Calculated properties

rev-vdW-DF2//r2SCAN+rVV10 predicts that the reaction Ga-O-H* + TiCl4 → Ga-O-TiCl3* + HCl (next cycle's ligand exchange; following O-H* + GaMe3 → O-GaMe2* + CH4 and then O-GaMe2* + H2O → O-GaMe(OH)* + CH4 and then O-GaMe(OH)* + H2O → O-Ga(OH)2* + CH4; the grafted Ga is bonded to one O and one OH of the surface) on α-cristobalite SiO2(101) with 4.9 single silanols per nm² (1.63 nm² cell) (remark: not checked against measurements; the starting surface has a lower form) has a reactant adsorption energy (negative if bound) of -0.95 eV, a reaction energy after byproduct desorption, relative to the separated reactants of -0.34 eV, a reaction energy ΔE at the best site sampled, with reactants and products at infinite separation of -0.44 eV, an energy change on going from infinitely separated reactants to surface-bound products, before any desorb of -0.62 eV and a desorption energy of the gaseous byproduct of 0.28 eV. rev-vdW-DF2//r2SCAN+rVV10 predicts that the reaction Si2H6(g) + H* → Si2H5* + H2(g) (exchange with a surface group; the molecule's Si atom gives one of its own H atoms to the leaving group, and takes the surface's) at a surface Ge atom on H-covered Ge(110) (1.36 nm² cell) (remark: not checked against measurements) has an adsorption energy before reaction (negative if bound) of -0.23 eV, a net reaction energy including product desorption, from separated reactants to separated products of -0.41 eV, a reaction energy excluding product desorption (separated reactants to adsorbed products) of -0.44 eV and a desorption energy E_des (gaseous product) of 0.03 eV. r2SCAN+rVV10 gives the reaction SiH2Cl2(g) → SiHCl2* + H* (dissociative adsorption) at the two atoms of one dimer (bare Si and bare Si) on clean Si(001)-2×1 at an in-plane strain of +1.5% (2.44 nm² cell) (remark: not checked against measurements) an adsorption energy before reaction (negative if bound) of -0.51 eV. r2SCAN+rVV10 gives the etch step *AlF2 + HF(g) → *AlF2-F + H (on 1 O) (HF splitting its H-F bond) on amorphous Al2O3 with 7.2 F per nm² (at a site with one Al that starts bonded to F at 1.65, F at 1.72, O at 1.79 and O at 1.82 Å, 1.11 nm² cell) (remark: not checked against measurements; one patch of a glass that a learned potential made; one site of one small amorphous model; the surface is metastable, as it has a lower form) a reactant adsorption energy (negative if bound) of -1.01 eV and a reaction energy from separated reactants to product of -1.10 eV. rev-vdW-DF2//r2SCAN+rVV10 predicts that the ligand transfer F* + SiCl(CH3)3 → Cl* + SiF(CH3)3, which hands Cl to a top Hf atom (originally bonded to 5 F and 1 O) on amorphous HfO2 film surface carrying 6.7 fluorine atoms per nm² (1.19 nm² cell) (remark: not checked against measurements; one patch of a glass that a learned potential made; the surface is metastable, as it has a lower form) has an adsorption energy before reaction (negative if bound) of -0.74 eV, a reaction energy ΔE = E(separated products) − E(separated reactants) of -0.10 eV, an E(adsorbed products) − E(separated reactants) of -0.61 eV and a desorption energy of the product molecule of 0.51 eV. ωB97M-V//r2SCAN+rVV10 predicts that the ligand transfer F* + MoO2Cl2 → Cl* + MoO2FCl, which hands Cl to a top Li atom (originally bonded to 5 F) on (100) LiF (1.18 nm² cell) (remark: not checked against measurements) has an adsorption energy before reaction (negative if bound) of -0.62 eV and a reaction energy ΔE = E(separated products) − E(separated reactants) of 0.29 eV. RPBE//r2SCAN+rVV10 gives the etch step (*Si)GeF3 + HF(g) → *SiH + GeF4(g) (HF breaking the last Ge-Si back bond; once the site has reacted with 2 HF) on Si0.5Ge0.5(100)-(2×1), with one H on each dimer atom (at the Ge that starts bonded to F at 1.73, F at 1.75, F at 1.75 and Si at 2.39 Å, whose 2.39 Å bond breaks, 1.22 nm² cell) (remark: not checked against measurements; one random arrangement of the alloy) a reactant adsorption energy (negative if bound) of -0.14 eV. RPBE//r2SCAN+rVV10 predicts that the reaction ZnEt2 → ZnEt* + Et* (dissociative adsorption) on InP(110) clean surface (1.47 nm² cell) (remark: not checked against measurements) has an adsorption energy before reaction (negative if bound) of 0.36 eV, a reaction energy relative to the separated reactants of -0.31 eV and a reaction energy at the most stable site found, from separated reactants to product of -0.36 eV. rev-vdW-DF2//r2SCAN+rVV10 predicts that the reaction N-H* + TiBr4 → N-TiBr3* + HBr (first ligand exchange) on NH2/NH-terminated β-Si3N4(0001) (6.0 and 6.0 nm⁻², respectively) (1.50 nm² cell) (remark: not checked against measurements) has a reactant adsorption energy (negative if bound) of -0.76 eV, a reaction energy after byproduct desorption, relative to the separated reactants of 0.02 eV, an energy change on going from infinitely separated reactants to surface-bound products, before any desorb of -0.08 eV and a desorption energy of the gaseous byproduct of 0.11 eV. RPBE//r2SCAN+rVV10 predicts that the reaction GaCl3(g) → GaCl2* + Cl* (dissociative adsorption; GaCl2 goes to the N rest atom and Cl to the Al adatom) at an adatom and the nearest rest atom (bare Al and bare N) on clean AlN(000-1) with a 2×2 Al-adatom reconstruction (1.00 nm² cell) (remark: not checked against measurements) has an adsorption energy before reaction (negative if bound) of -3.90 eV. ωB97M-V//r2SCAN+rVV10 predicts that the reaction O-H* + Si2Cl6 → O-Si(SiCl3)Cl2* + HCl (first ligand exchange; SiCl3 = trichlorosilyl) on hydroxylated h-La2O3(0001) with 10.0 OH/nm² (1.20 nm² cell) (remark: not checked against measurements) has an adsorption energy before reaction (negative if bound) of -2.68 eV, a net reaction energy including product desorption, from separated reactants to separated products of -1.56 eV and an overall reaction energy at the best site found, separated reactants to separated products of -2.24 eV.